Computed values

compound & symmetry & case & method & remark & result \\
\hline
Zr5TaAsN5 & P1 & well-separated dopants & r2SCAN & doubtful: the reference from which the result counts may be unsound & energy of the pair relative to the two isolated defects -1.514 eV \\
In4AlP2As3 & Cm & Sn dopant on an In site (SnIn) (site 2 of 4), substituted fraction x = 1/12 & r2SCAN & - & a-axis length 7.311 Å; b-axis lattice constant 4.218 Å; c lattice constant 17.35 Å; average bond length at the dopant site (4 nearest neighbors) 2.651 Å; volumetric strain based on volume per atom 1.128 % \\
ScTiNi & Pnma & - & PBEsol & without LO-TO splitting & top zone-centre optical mode 275 cm⁻¹ \\
BaSnO3 & R-3 & (11-20) surface, 11.4 Å film & HSE06 & - & E_surf 0.64 J/m² \\
V2WSi6 & C222 & neutral W vacancy (Vac_{W}), 36 atoms per supercell, pure elements as reference & r2SCAN & - & ΔEf 2.96 eV \\
BaCaAs2 & P-6m2 & (11-20) surface, 14.2 Å film & PBEsol & - & E_surf 0.79 J/m² \\
AgCu7 & Fmmm & - & LDA & - & density of states within about 0.4 eV of the Fermi energy 0.290 states/eV per atom \\
Ir2Si & Pnma & (100) surface, 10.5 Å film & HSE06 & - & calculated bandgap 0.00 eV \\
Yb5Au3 & I4/mcm & - & PBEsol & - & density of states within about 0.4 eV of the Fermi energy 6.546 states/eV per atom \\
Ca2MnO3 & P-3m1 & In substituting for Mn, 1 in 4 & optPBE-vdW & doubtful: the moment doesn't fit the electron count, so bands are partly filled on this k-mesh & net spin magnetization integrated over the cell 14.88 μ_B; highest spin magnetic moment among all atomic sites 4.417 μ_B \\
Hf3RhCo2Al3(10-10) surface & P-62m & 17.8-Å-thick slab & r2SCAN+rVV10 & - & calculated bandgap 0.00 eV \\
Ca2YAgSe4 & P2/m & - & r2SCAN & - & directionally averaged hole effective mass (harmonic mean) 0.571 m_e; arithmetic mean of the Voigt and Reuss shear moduli 29.47 GPa; Hill-averaged Young's modulus 75.68 GPa; Poisson's ratio (Voigt–Reuss–Hill average) 0.284; longitudinal sound velocity vl (polycrystalline) 4.469 km/s; polycrystalline transverse sound velocity 2.455 km/s \\
LaFeCoB2 & I-4m2 & - & r2SCAN+rVV10 & doubtful: the average over energy may be far from the value at the Fermi level itself, and can even change the other way & density of states within about 0.4 eV of the Fermi energy 0.553 states/eV per atom \\
Sc2Au4ZnGa(11-20) surface & R-3m & 4.6-Å-thick slab & r2SCAN & - & vacuum work function 4.14 eV \\
Rb2CuF5 & P4/mmm & neutral Cu self-interstitial (Cu_{i}), 32-atom host supercell & optPBE-vdW & - & calculated maximum bandgap in the neighbourhood of the Fermi energy 2.750 eV; calculated energy gap between occupied and unoccupied states 0.000 eV \\
Ti5Ru6As & Immm & - & BEEF-vdW & doubtful: it includes the strain energy of another functional's geometry & E_f -0.67 eV atom⁻¹ \\
tetraarsenic triselenide & R-3m & Pb dopant on an As site (PbAs) (3-fold site), substituted fraction x = 1/28 & rVV10 & - & ΔE_sub 0.20 eV \\
Ba2Sn3O8(110) surface & C2/m & 17.1-Å-thick slab & rigid-ion Morse (force field) & - & E_surf 1.11 J/m² \\
Ba2SrAg(100) surface & Pnma & 4.2-Å-thick slab & PBEsol & - & density of states within about 0.2 eV of the Fermi energy 1.180 states/eV per atom \\
CuCd2GaS4 & Cm & - & HSE06 & - & calculated maximum bandgap in the neighbourhood of the Fermi energy 1.148 eV; calculated energy gap between occupied and unoccupied states 1.148 eV \\
Ca2IrNiO6 & C2/m & Pt substituting for Ir, 1 in 4 & r2SCAN+rVV10 & doubtful: it includes the strain energy of another functional's geometry & ΔE_sub 1.66 eV \\
PtNi3Si2 & P4mm & Al dopant on a Si site (AlSi) (next to 5 Ni and 4 Pt), substituted fraction x = 1/8 & optB86b-vdW & - & density of states within about 0.4 eV of the Fermi energy 0.225 states/eV per atom \\
Zr4NbC4 & I4/m & - & r2SCAN & - & density of states within about 0.2 eV of the Fermi energy 0.468 states/eV per atom \\
In3Ga3Se4Te2 & Cm & sheet, 2 layers & r2SCAN+D3(BJ) & - & directionally averaged hole effective mass (harmonic mean) 2.346 m_e \\